| formula | theory | remark | log10(k∞,max/s⁻¹) at 200 °C | log10(k∞,max/s⁻¹) at 300 °C | log10(k∞,max/s⁻¹) at 400 °C |
|---|---|---|---|---|---|
| gas-phase reaction SiHEt3 → SiEt3 + H | a collision-limit estimate on ωB97M-V//PBE0-D3(BJ) | not checked against measurements | -27.2 | -19.5 | -14.1 |